Computed values

| compound | symmetry | system | measured | functional | theoretical band-gap energy [eV] |
|---|---|---|---|---|---|
| WCu₅ | Amm2, #38 | -4.5% biaxial strain in the (100) plane | - | EV93 | 0.00 |
| Al5Cd | Pmma | - | - | r²SCAN-L | 0.00 |
| φ-AgIn2 | I4/mcm | +1.5% uniaxial strain along [001], other dimensions held | unstrained AgIn2 (C16, I4/mcm): band gap = 0 eV (a metal, no gap) | DFT-PBEsol | 0.00 |
| NiAg6 | R-3m | on the lattice of PdAg6 | - | DFT-PBEsol | 0.00 |